DFT results

Calculations on Mo substituting for Al at the Σ3 (111)[1-10] symmetric tilt grain boundary in CsCl-type IrAl (substituting on the most open Al site, one solute atom per 0.62 nm²) with r²SCAN (remark: not checked against measurements) yield an E_seg relative to a substitutional site in bulk IrAl (negative if bound) of -2.37 eV.